Calculated properties

An O atom (neighbours Ga at 1.78 Å (which has 2 O), Zn at 1.94 Å (4 O), Zn at 1.96 Å (4 O); 2.9 Å from the defect) at an O vacancy holding one H (charge 0; as H on metal; the missing O was bonded to 2 Ga and 1 Zn; nearest metals Ga at 1.7 Å, Ga at 1.8 Å, Zn at 3.1 Å, Zn at 3.4 Å and In at 3.8 Å) in InGaZnO4 (amorphous, low density, 5.24 g/cm³) was studied in DFT-r2SCAN (remark: a learned potential made the glass; this form is never the stable one in HSE06), where its s-orbital spin population in the atom's PAW sphere equals 0.003 electrons and its α minus β p-electron population in the atom's PAW sphere equals 0.069 electrons.